DFT results

According to derived from Berry phases for the Born charges (r2SCAN), CuWMoO7 [P-1] has a maximum principal value of the molybdenum Born effective charge tensor of 9.12 e.